Crystal	Case	Functional	Remark	Eigenvalue of A(²⁹Si) closest to zero [MHz]	Intermediate-magnitude principal value of the ²⁹Si hyperfine tensor [MHz]	Largest-magnitude principal value of the ²⁹Si hyperfine tensor [MHz]
Si (silicon)	oxygen-carbon pair (O_{i}–C_{i}), charge +1, spin 1/2, about Cs symmetry, nucleus: Si with 4 Si at 2.33 to 2.36 Å, 3.16 Å from the atom with the most spin, mean of 2 alike	HSE06	sensitive to the k-mesh; the isotropic part lacks core polarization	-26.2	-27.2	-42.4